{"formula": "InY2Se", "sg": "R-3m", "xc": "HSE", "remark": "doubtful: it includes the strain energy of another functional's geometry", "ΔH_f [eV per atom]": -1.28}